Q: What does DD-PBE0 on HSE06 geometries give for a Fe–Ca defect pair (Fe_{Ga}–Ca_{Ga}) in hexagonal gallium(III) nitride (charge +1, spin 5/2, about Cs symmetry, nucleus: Ga with 4 N at 1.91 to 1.96 Å, 3.23 Å from the atom with the most spin, mean of 2 alike) (remark: the ground state is unsure; the isotropic part lacks core polarization)?
A: The isotropic hyperfine parameter a(⁶⁹Ga) is 12.1 MHz and the anisotropic part (A∥ − a_iso)/2 of the ⁶⁹Ga hyperfine interaction is 1.84 MHz.

Q: What does r2SCAN on HSE06 geometries give for a vacancy–Sn defect pair (V_{As}–Sn_{Ga}) in zinc-blende gallium(III) arsenide (charge +1, spin 1/2, about Cs symmetry, nucleus: Ga with 4 As at 2.45 to 2.46 Å, 4.13 Å from the atom with the most spin, mean of 2 alike) (remark: this charge is never the stable one; the isotropic part lacks core polarization; in a test radical the isotropic part was over 25% off the all-electron value)?
A: The isotropic hyperfine parameter a(⁶⁹Ga) is 118 MHz and the anisotropic part (A∥ − a_iso)/2 of the ⁶⁹Ga hyperfine interaction is 6.18 MHz.

Task: estimate the PBEsol on HSE06 geometries result for Os at the Ga position (Os_{Ga}) in monoclinic gallium(III) oxide (charge +1, spin 1, on the Ga site with 6 O at a mean 2.00 Å, about Cs symmetry, nucleus: Ga with 4 O at 1.82 to 1.88 Å, 3.38 Å from the atom with the most spin, mean of 2 alike) (remark: the isotropic part lacks core polarization).
Answer: isotropic hyperfine parameter a(⁶⁹Ga) 26.0 MHz and anisotropic part (A∥ − a_iso)/2 of the ⁶⁹Ga hyperfine interaction 1.96 MHz

Task: estimate the DD-PBE0 on HSE06 geometries result for a Ta–Ga defect pair (Ta_{Hf}–Ga_{Hf}) in HZO (HfZrO₄) (Pc) (polar orthorhombic phase, Hf and Zr in alternate (001) planes, charge -1, spin 1/2, about C1 symmetry, nucleus: Ga with 6 O at 1.94 to 2.24 Å, part of the defect, 3.69 Å from the atom with the most spin) (remark: the isotropic part lacks core polarization).
Answer: isotropic hyperfine parameter a(⁶⁹Ga) 4.81 MHz and anisotropic part (A∥ − a_iso)/2 of the ⁶⁹Ga hyperfine interaction 0.36 MHz

Task: estimate the PBEsol on HSE06 geometries result for Ga on Al's site next to Ti on Al's site in wurtzite AlN (P63mc) (charge 0, spin 1/2, about C1 symmetry, nucleus: Ga with 4 N at 1.93 to 1.96 Å, part of the defect, 3.19 Å from the atom with the most spin) (remark: the isotropic part lacks core polarization).
Answer: isotropic hyperfine parameter a(⁶⁹Ga) 94.5 MHz and anisotropic part (A∥ − a_iso)/2 of the ⁶⁹Ga hyperfine interaction 3.98 MHz

Q: What does PBEsol on HSE06 geometries give for a H–Zn defect pair (Hᵢ–Zn_{Ga}) in zinc-blende gallium(III) phosphide (charge -1, spin 1/2, about Cs symmetry, nucleus: Ga with 4 P at 2.34 to 2.37 Å and 1 H at 2.54 Å, 3.85 Å from the atom with the most spin, mean of 2 alike) (remark: this charge is never the stable one; the isotropic part lacks core polarization)?
A: The isotropic hyperfine parameter a(⁶⁹Ga) is 186 MHz and the anisotropic part (A∥ − a_iso)/2 of the ⁶⁹Ga hyperfine interaction is 3.05 MHz.